DFT results

- (001)-oriented monoclinic Cu₆PdPt₅ surface in P2/m, 19.5 Å thick film: EAM (force field) surface formation energy 2.38 J/m^2
- monoclinic potassium hexafluoroarsenate(V) in C2/m, (010) slab, 11.5 Å thick film: vdW-DF3-opt1 (remark: doubtful: it includes the strain energy of another functional's geometry) surface formation energy 0.15 J/m^2
- (010)-oriented orthorhombic HLa₂LiO₃ surface in Immm, 3.7 Å thick film: hybrid DFT (HSE06) surface formation energy 0.81 J/m^2
- (101̄0)-oriented trigonal Al₂GaP₃ surface in P31m, 11.6 Å thick film: PET-OMat-S (machine-learned potential) surface formation energy 0.73 J/m^2
- BaNb2O6 in Pbam, (100) surface, 12.1 Å film: DFT (r2SCAN) surface formation energy 0.77 J/m^2
- (101̄0)-oriented hexagonal Ru₅W surface in P6̄2m, 8.2 Å thick film: HSE12s (remark: doubtful: it includes the strain energy of another functional's geometry) surface formation energy 3.60 J/m^2
- TiGe2 in P6222, (11-20) surface, 10.6 Å film: DFT (r2SCAN) surface formation energy 1.48 J/m^2
- (100)-oriented tetragonal Au₄GaSb₂Sn surface in I4/mmm, 5.6 Å thick film: hybrid DFT (HSE06) (remark: doubtful: it includes the strain energy of another functional's geometry) surface formation energy 0.41 J/m^2